Computed values

When the (112̄0) face of Zr₄CuC₂N (R3̄m, no. 166) (film 8.2 angstroms in thickness) is calculated with HISS, the density of states within about 0.2 eV of the Fermi level is 0.293 states/eV per atom.
We ran r2SCAN on the (101) surface of Ta3B2 (P4/mbm) (4.3 Å film) and found that its mean distance to the nearest neighbour is 2.134 Å, its distance between the film's outermost nuclei is 3.459 Å and its shortest distance between two atoms is 1.805 Å.
We ran HSE06 on C substituting for P in YCo2P2 (P-3m1) (1 in 12) and found that its density of states within about 0.4 eV of the Fermi level is 0.426 states/eV per atom.
When Sc₄RuCu₂Ga (R3̄m, no. 166) is calculated with r2SCAN+SOC, the density of states within about 0.4 eV of the Fermi level is 0.555 states/eV per atom.
We ran r2SCAN on the (100) surface of Ta2WB2 (P4/mbm) (12.1 Å film) and found that its work function is 4.27 eV.
When HfZr5Au2N2 (I4/mmm) is calculated with r2SCAN (remark: doubtful: the cell and its end members may not have kept one structure), the energy of mixing from Hf3AuN and Zr3AuN in the Pm-3m structure is -1.673 meV/atom.
We ran PBEsol on a neutral nickel-on-zirconium antisite defect (NiZr) in ZrCrNi₄ (F4̄3m, no. 216) (24-atom supercell) (remark: not the ground state) and found that its mean outward shift of the defect site's first shell of neighbours is -0.064 Å and its largest shift of a host atom is 0.204 Å.
When the (110) face of BaAs₂Te₂Se₆ (P1̄, no. 2) (film 13.0 angstroms in thickness) is calculated with r2SCAN, the surface energy is 0.15 J/m2.
We ran HSE06 on sulfur incorporated on the oxygen sublattice (SO) (site 3 of 9) in K₃TaNb₂O₉ (Pm, no. 6) (site fraction 1/18) and found that its calculated widest gap near the Fermi level is 2.274 eV and its calculated gap between filled and empty levels is 2.274 eV.
When AgCdGaSe3 (Cc) is calculated with PBEsol, the volume is 25.6 Å³/atom.
When LaTaN₂O (Pbcm, no. 57) is calculated with SevenNet-l3i5 (machine-learned potential), the volume is 13.4 Å³/atom.
We ran PBEsol on hafnium incorporated on the tantalum sublattice (HfTa) in Ta₂Co (I4/mcm, no. 140) (site fraction 1/16) and found that its density of states within about 0.4 eV of the Fermi level is 0.931 states/eV per atom.
We ran rVV10 on a neutral O interstitial in Ca2PbI6 (P-31m) (27-atom cell, from the pure elements) and found that its formation energy is -0.75 eV.
We ran HSE12s+SOC on the (010) face of Cd₂SeTe (Pmc2₁, no. 26) (film 7.7 angstroms in thickness) and found that its calculated band gap is 1.72 eV.
We ran r2SCAN on Cd substituting for Al in Cu3Al (Pm-3n) (1 in 8) and found that its lattice constant a is 4.640 Å, its mean distance from the doped site to its 12 nearest neighbours is 2.706 Å and its change in volume per atom is 1.970 %.
When lead incorporated on the iron sublattice (PbFe) in CoCrFeO₄ (Imma, no. 74) (site fraction 1/4) is calculated with HSE06 (remark: not the ground state; doubtful: it includes the strain energy of another functional's geometry), the substitution energy is 2.87 eV.